Computed values

compound  symmetry  case  functional  remark  result
Fe4Pt5Ni  P4/mmm  -  PBEsol  -  net magnetic moment 1.4 μB per atom
BaSr2RhO5  Immm  (010) surface, 11.9 Å film  r2SCAN+D3(BJ)-ATM  -  net magnetic moment 0.1 μB per atom
Ca4MgGa3  P4/mmm  Al_{Ga} (site 1 of 3), 1 of 12 replaced  MACE-MPA-0 (machine-learned potential)  -  substitution energy 0.5 eV
TiPt6Sn  P4/mmm  Ti_{Sn}^0, 32-site supercell  PBEsol  -  density of states within about 0.4 eV of the Fermi level 0.500 states/eV per atom
ordered Mg0.5Cd0.5S (010) surface  Cm  film 8.1 angstroms in thickness  HSE06  -  electron affinity 3.4 eV
Cu2MoWO7  P-1  -  PBEsol  doubtful  static dielectric constant 20
Li2O  Fm-3m  K substituting for Li, 1 in 32  HSE06  -  lattice constant a 4.664 Å; mean distance from the doped site to its 4 nearest neighbours 2.335 Å; change in volume per atom 6.509 %
Ti2ZnO  P2_1/m  -  r2SCAN  -  density of states within about 0.4 eV of the Fermi level 0.645 states/eV per atom
MgCu2In (110) surface  Fm-3m  film 11.1 angstroms in thickness  MS-PBEl  doubtful: it includes the strain energy of another functional's geometry  surface energy 0.9 J/m²
PtNi2  Cmcm  -  PBEsol  -  formation energy -0.1 eV per atom
BaNi2As2O8  R-3  P substituting for As, 1 in 8  HSE06  -  calculated widest gap near the Fermi level 4.802 eV; calculated gap between filled and empty levels 4.802 eV; net spin moment of the cell 16 μB; largest spin moment on one atom 1.754 μB
Ag2Te2S  C2/m  (010) surface, 8.5 Å film  LDA  doubtful: it includes the strain energy of another functional's geometry  surface energy 0.5 J/m²
NbMoCo2Si2  Pmn2_1  -  LDA  doubtful: it includes the strain energy of another functional's geometry  energy of mixing from NbCoSi and MoCoSi in the Pnma structure -5.451 meV/atom
Co4InSe8  F-43m  neutral Co vacancy, 26-atom cell  rMS-RPBEl  -  density of states within about 0.4 eV of the Fermi level 0.544 states/eV per atom
IrNi2Sb6  P-31m  Pt_{Ni}, 1 of 6 replaced  r2SCAN  -  lattice constant a 6.706 Å; lattice constant c 5.069 Å; mean distance from the doped site to its 6 nearest neighbours 2.628 Å; change in volume per atom 1.621 %
La3NPBi (010) surface  P2_1/m  film 6.5 angstroms in thickness  optPBE-vdW  -  work function 2.8 eV